LiScS2 [P-6m2]; MACE-MPA-0 (machine-learned potential); energy of formation -1.60 eV per atom
Ge3SeTe2 [P-3m1]; DFT (LDA); volume 23.8 Å³ per atom
La3ScO6 [Cm]; DFT (r2SCAN); energy of formation -3.72 eV per atom
TaCrC2 [R-3m], constrained to the TaWC2 lattice; DFT (LDA) (remark: doubtful); density of states within about 0.2 eV of the Fermi level 0.680 states/eV per atom
Hf2TiMoO8 [P2]; DFT (PBEsol); volume 12.9 Å³ per atom
Zr2MoWSi8 [C222]; WC (remark: doubtful: it includes the strain energy of another functional's geometry); energy of formation -0.49 eV per atom
CaC6 [Pm-3m]; MACE-MPA-0 (machine-learned potential); volume 7.2 Å³ per atom
Sn2Si3 [Imm2]; DFT (PBEsol); density 4.231 g/cm³; mean distance to the nearest neighbour 2.454 Å; lattice constant a 4.120 Å; lattice constant b 20.77 Å; lattice constant c 5.899 Å; mean distance from the Sn site to its 4 nearest neighbours 2.629 Å
WMoP2Br2 [P-6m2]; DFT (PBEsol); density of states within about 0.2 eV of the Fermi level 0.973 states/eV per atom
Mo2Se3Te [P3m1], -0.75% biaxial strain in the (0001) plane; PBE+D3(BJ); volume 20.5 Å³ per atom
Zn4S3Se [P3m1], +1% biaxial strain in the (0001) plane; DFT (PBE); strain normal to the (0001) plane -0.582 %
Ga2BN3 [R3]; DFT (PBEsol); volume 9.3 Å³ per atom